* Mg15Sb (space group P-6m2, no. 187), Ag-for-Mg substitution (AgMg) (site 2 of 5), on 1 of 45 sublattice sites: PBEsol energy of substitution -0.38 eV
* SrMg2Sn4 (space group P-1, no. 2), Ga-for-Sn substitution (GaSn) (site 4 of 4), on 1 of 16 sublattice sites: HSE06 near-Fermi-level density of states (DOS, window half-width ≈ 0.4 eV) 0.320 states/eV per atom